| Compound | Symmetry | System | Functional | Result |
|---|---|---|---|---|
| magnesium sulfide MgS | P6₃mc | (0001) plane strained biaxially by +2% | r2SCAN meta-GGA | hole effective mass m_h* harmonically averaged over directions 0.712 m₀; elastic strain energy 6.042 meV/atom; avg. in-plane stress (+ = tension) 2.096 GPa |
| indium gallium sulfide InGa₃S₄ | P3m1 | - | DFT-LDA | hole effective mass m_h* harmonically averaged over directions 0.325 m₀ |